At the PBEsol on rescaled r2SCAN geometries level, a freestanding 3.02-nm-thick (111)-oriented thin film of cubic W in Im-3m (33 atomic layers) (remark: not checked against measurements) shows a formation energy per atom relative to the parent bulk crystal at 0 K of 0.253 eV atom⁻¹ and a surface excess energy based on nominal area at 0 K of 3.88 J m⁻².

At the HSE06-D3(BJ)//r2SCAN+rVV10 level, the etch reaction YF3(s) + NH3(g) → YF3(NH3)(g) of solid YF3 in Pnma (remark: only r2SCAN+rVV10 has a lab check's verdict) shows an overall reaction energy per atom removed of 3.16 eV.

At the HSE level, oxygen vacancy near the a-La2O3/a-SiO2 interface (0.3 Å into the amorphous SiO2 from interface 1, total charge +1, reaction: H in the O vacancy → the vacancy + H on a nearby anion) (remark: one path at one site in one model; not checked against measurements) shows an energy barrier from the initial state to the transition state of 1.89 eV, a reverse activation energy of 0.15 eV and an energy change of the reaction (products minus reactants) of 1.74 eV.

At the r2SCAN on r2SCAN+rVV10 geometries level, an Al atom (in C2H6Al; bonded to 2 C, and to 2 F of the surface) of reacted AlMe3 (split into C2H6AlF (with F from the slab, on F) and CH3 (on Si)) on 2×1-reconstructed Si(100) slab with both atoms of every dimer singly F-terminated (coverage 0.85 per nm²) (remark: other products may be lower) shows a ground-state Bader charge of Al of 2.35 e, a final-state Bader charge of Al, including the core-hole charge of 2.55 e and an increase in the adsorbate's Bader electron population with the core hole (an overestimate of the charge transfer) of 0.21.